Calculated properties

1. methylated amorphous SiO2 (a model of SiOCH), with 2.8 Si-CH3 and 1.4 OH per nm², tris(dimethylamino)(methyl)silane adsorbed, 1.45 nm² cell: transition-state theory on rev-vdW-DF2//r2SCAN+rVV10 (remark: not checked against measurements; one patch of a glass that a learned potential made; the slab may have a lower form) Arrhenius activation energy of molecular desorption at 250 °C 0.73 eV, lg(k_des/s⁻¹), molecular desorption, T = 150 °C 9.7, lg(k_des/s⁻¹), molecular desorption, T = 250 °C 11.4, lg(k_des/s⁻¹), molecular desorption, T = 350 °C 12.5
2. bare tungsten(110), Mo(CO)6 adsorbed on a full inhibitor layer of CF3COOH (bound by CF3COOH → C2OF3* + O* + ½ H2; 3.4 per nm²), less one molecule per cell,, A = 1.48 nm² per cell: transition-state theory on r2SCAN+rVV10 (remark: not checked against measurements; the adsorbed precursor has a lower state, perhaps behind a barrier; with estimated vibrations) Arrhenius activation energy of molecular desorption at 250 °C 1.50 eV, log10(ν_des / s⁻¹) for desorption of the intact molecule at 250 °C 19.5, lg(k_des/s⁻¹), molecular desorption, T = 150 °C 1.6, lg(k_des/s⁻¹), molecular desorption, T = 250 °C 5.1, lg(k_des/s⁻¹), molecular desorption, T = 350 °C 7.4
3. pristine amorphous Al₂O₃, MoOCl4 adsorbed, A = 1.11 nm² per cell: transition-state theory on rev-vdW-DF2//r2SCAN+rVV10 (remark: this method missed its lab check on desorption; one patch of a glass that a learned potential made; the adsorbed molecule has a nearly broken bond) Arrhenius activation energy of molecular desorption at 250 °C 1.95 eV, lg(k_des/s⁻¹), molecular desorption, T = 150 °C -5.6, lg(k_des/s⁻¹), molecular desorption, T = 250 °C -1.1, lg(k_des/s⁻¹), molecular desorption, T = 350 °C 1.9, lg(k_des/s⁻¹), molecular desorption, T = 450 °C 4.0
4. NH₂/NH-terminated amorphous Si₃N₄ (4.3 NH₂/nm², 4.3 NH/nm²), Mo(CO)6 adsorbed on a full inhibitor layer of benzenethiol (bound by PhSH + NH2* → C6H5S* + NH3; 3.4 per nm²), less one molecule per cell,, A = 1.16 nm² per cell: transition-state theory on HSE06-D3(BJ)//r2SCAN+rVV10 (remark: not checked against measurements; one patch of a glass that a learned potential made; the slab has a lower form; with estimated vibrations) Arrhenius activation energy of molecular desorption at 250 °C 0.45 eV, lg(k_des/s⁻¹), molecular desorption, T = 150 °C 11.1, lg(k_des/s⁻¹), molecular desorption, T = 250 °C 12.1, lg(k_des/s⁻¹), molecular desorption, T = 350 °C 12.8